DFT results

compound & symmetry & method & result \\
\hline
bismuth vanadium oxide (Bi$_{3}$V$_{16}$O$_{32}$) & P1, triclinic & r2SCAN+U & calculated E$_{g}$ 0.24 eV \\
rhodium chromium antimonide (Rh$_{2}$CrSb) & I4/mmm, tetragonal & r²SCAN & magnitude of the spin contribution to the chromium magnetic moment in the presence of SOC 3.36 μB \\
BaMgPd2 & Pmmn & r²SCAN & calculated E$_{g}$ 0.00 eV \\
CsBe2H5 & P4132 & r²SCAN & distance between the nearest beryllium and hydrogen atoms 1.38 Å; distance between the nearest cesium and hydrogen atoms 3.00 Å \\
Ca$_{2}$Ni$_{3}$Zn$_{2}$ intermetallic & C2/m, monoclinic & r²SCAN & real dielectric function ε$_{1}$(633 nm) -5.5; imaginary permittivity ε″ at 633 nm 18 \\
Ba$_{4}$Au$_{3}$In intermetallic & Pmm2, orthorhombic & r²SCAN & DOS(E$_{F}$) 0.64 per eV per atom \\
HfZr$_{3}$Bi$_{4}$ intermetallic & Pmmn, orthorhombic & r2SCAN+rVV10 & unscreened Drude plasma energy 4.22 eV; minimum principal-axis bare plasma energy ħω_p,min 2.61 eV; first (lowest) plasmon energy 16.65 eV; opaque-surface solar absorptance α$_{sol}$ 47 %; VLT (10 nm film) 20 %; energy width ΔE of the hyperbolic window 0.03 eV \\
Zr$_{3}$Fe$_{8}$Al intermetallic & R3m, rhombohedral & r²SCAN & average QTAIM atomic volume of Zr 14.2 Å³; average QTAIM atomic volume of Fe 14.5 Å³; average QTAIM atomic volume of Al 13.0 Å³ \\
potassium erbium telluride (KErTe$_{2}$) & R$\bar{3}$m, rhombohedral & r2SCAN+rVV10 shifted to the HSE06 gap & n(E ⊥ c) at 589 nm 2.82; index of refraction for c-polarized light (589 nm) 2.54 \\
MgIrCuSn intermetallic & F$\bar{4}$3m, cubic & r²SCAN & iridium 5d density of states at the Fermi energy per eV per iridium atom 0.62; copper 3d density of states at the Fermi energy per eV per copper atom 0.094; tin 5s density of states at the Fermi energy per eV per tin atom 0.066; tin 5p density of states at the Fermi energy per eV per tin atom 0.44 \\
C$_{9}$H$_{12}$N$_{4}$O$_{2}$S & C2/m, monoclinic & r2SCAN+rVV10 & conduction-band density-of-states effective mass 8.6 m0; effective density of states in the conduction band at room temperature 6.4e+20 cm^-3; energy separation between the two lowest conduction bands 0.03 eV; hole mass 30 m0; valence band DOS mass 15 m0; N$_{V}$ (300 K) 1.5e+21 cm^-3 \\
RhGe2 & I4/mcm & r²SCAN & DOS(E$_{F}$) 0.35 per eV per atom \\
BaSrCeCrO6 & P1 & r2SCAN+U & electron effective mass at 20° from [1$\bar{1}$0] 1.2 m0; electron effective mass at 19° from [110] 1.6 m0 \\
ThFe2SiC & Cmcm & r²SCAN & centre of gravity of the occupied Si 3p states with respect to the Fermi energy -3.35 eV; 2p orbital population per C atom (occupied states) 3.2; centre of gravity of the occupied C 2p states with respect to the Fermi energy -3.34 eV \\
Ag$_{2}$Au$_{8}$Al$_{3}$ intermetallic & Cmmm, orthorhombic & r²SCAN & E$_{f}$ -0.16 eV/atom \\
strontium tantalum nitride (Sr$_{2}$TaN$_{3}$) & C2/c, monoclinic & r2SCAN shifted to the HSE06 gap & E$_{onset}$ (direct absorption, α = 1/μm) 3.58 eV; calculated absorption edge offset above E$_{g}$ 0.06 eV; E$_{onset}$ (direct absorption, α = 10/μm) 3.76 eV; α$_{dir}$(589 nm) 0.00 per μm; η$_{max}$ of an ideal 0.5 μm thick solar cell (direct transitions only) 0.9 % \\